DFT results

Crystal, Space group, Theory, Result, experiment
MgNi2Zn, I4/mmm, r2SCAN, field gradient Vzz (Mg) -0.23 ×10²¹ V/m²; field gradient's asymmetry (Mg) 0.00; quadrupole coupling size (Mg) 1.11 MHz; highest NQR line (Mg) 0.333 MHz; field gradient Vzz (Ni) 1.20 ×10²¹ V/m²; field gradient's asymmetry (Ni) 0.00, -
ludwigite-type BMnNi2O5, -, r2SCAN+U, mean Bader charge (Ni) 1.36 e; mean Bader charge (Mn) 1.83 e; mean Bader charge (B) 2.41 e; mean Bader charge (O) -1.39 e, -
Ga5Y2Zn12, "R-3m, #166", r2SCAN, states at the Fermi level 0.23 per eV per atom, -
rock-salt ZnO, Fm-3m, r2SCAN, mean electron effective mass 0.22 m_e, "ZnO (wurtzite, P63mc): electron mass 0.27 m_e"
Ge2Ni4Sr, "I4/mcm, #140", r2SCAN, mean Bader charge (Sr) 1.32 e; mean Bader charge (Ni) -0.23 e; mean Bader charge (Ge) -0.19 e, -
Br4CuLa, "C2/c, #15", r2SCAN+rVV10 shifted to the HSE06 gap, refractive index at long wavelengths 1.98; electronic permittivity 3.93; refractive index at 589 nm 2.04; birefringence at long wavelengths 0.080; birefringence at 589 nm 0.091; Abbe number 25, -
La6Ge2SiSe3, C2/m, r2SCAN+rVV10, elastic constant (C44) 60.8 GPa; elastic constant (C55) 30.8 GPa; elastic constant (C66) 26.8 GPa; elastic constant (C15) 15.5 GPa; elastic constant (C25) -6.8 GPa; elastic constant (C35) -7.3 GPa, -
CrRh2Se4, "C2/m, #12", r2SCAN, elastic constant (C11) 116 GPa; elastic constant (C12) 47.3 GPa; elastic constant (C13) 43.7 GPa; elastic constant (C22) 151 GPa; elastic constant (C23) 73.0 GPa; elastic constant (C33) 124 GPa, -